compound  case  theory  remark  binding energy (positive if bound) relative to interstitial H 4.9 Å into the amorphous In2O3, Fermi level at mid-gap of amorphous In2O3 [eV]  binding energy relative to interstitial H 4.9 Å into amorphous In2O3, bound positive, Fermi level at the amorphous In2O3 conduction band edge [eV]
Cu on In's site with added H near the interface of amorphous HfO2 on amorphous In2O3  3.2 Å into the amorphous In2O3 from interface 1  r²SCAN  one site in one model; includes a wider rearrangement of the stack; its depth differs with its charge; not checked against measurements  -0.01  0.15